Calculated properties

formula	symmetry	case	method	remark	result
cubic Mo	Im3̄m	suspended 1.01 nm diameter [100]-oriented nanowire, 16 atoms per repeat, 300 K, current along the wire	PBEsol on rescaled r²SCAN geometries	not checked against measurements	ballistic conductance G with a rigid -0.2 eV shift of the Fermi level 9.98 G₀; ballistic conductance G with a rigid -0.1 eV shift of the Fermi level 13.0 G₀; ballistic conductance G with a rigid +0.1 eV shift of the Fermi level 12.5 G₀; ballistic conductance G with a rigid +0.2 eV shift of the Fermi level 16.1 G₀
NiSi	Pnma	free-standing 1.26 nm diameter [001] nanowire, 58 atoms per repeat, as Ni29Si29, 300 K, current along the wire	RPBE on rescaled r²SCAN geometries	not checked against measurements; partly reconstructed from the ideal cut	ballistic conductance G with a rigid -0.2 eV shift of the Fermi level 3.61 G₀; ballistic conductance G with a rigid -0.1 eV shift of the Fermi level 4.28 G₀; ballistic conductance G with a rigid +0.1 eV shift of the Fermi level 5.62 G₀; ballistic conductance G with a rigid +0.2 eV shift of the Fermi level 5.31 G₀
tetragonal TaAs	I4₁md	suspended 0.8 nm diameter [110]-oriented nanowire, 14 atoms per repeat, as Ta7As7, 300 K, current along the wire	RPBE on rescaled r²SCAN geometries	not checked against measurements; partly reconstructed from the ideal cut; very sensitive to the Fermi level	ballistic conductance G with a rigid -0.2 eV shift of the Fermi level 1.59 G₀; ballistic conductance G with a rigid -0.1 eV shift of the Fermi level 1.32 G₀; ballistic conductance G with a rigid +0.1 eV shift of the Fermi level 2.42 G₀; ballistic conductance G with a rigid +0.2 eV shift of the Fermi level 2.62 G₀
Au	Fm-3m	free-standing 0.57 nm diameter [100] nanowire, 6 atoms per repeat, 300 K, current along the wire	RPBE on rescaled r²SCAN geometries	not checked against measurements; partly reconstructed from the ideal cut	conductance in the ballistic limit 3.00 G₀; ballistic conductance per unit cross-sectional area 0.879 ×10¹⁵ S/m²; ratio of ballistic conductance per cross-sectional area to that of the bulk 1.05; σ/σ_bulk (same constant τ) 1.07